Computed values

According to r2SCAN meta-GGA, Cd₆SeSTe₄ [No. 143] has a heat of formation of -0.61 eV/atom.
According to optB88-vdW, Ti₂TaNbO₈ [No. 71] has a heat of formation of -3.27 eV/atom.
According to GGA-PBE, TaNbAl₆ [No. 12] (remark: doubtful: it includes the strain energy of another functional's geometry) has a heat of formation of -0.37 eV/atom.
According to PBE+D3, CdZn3SeSTe2 [Cm] has a heat of formation of -0.55 eV/atom.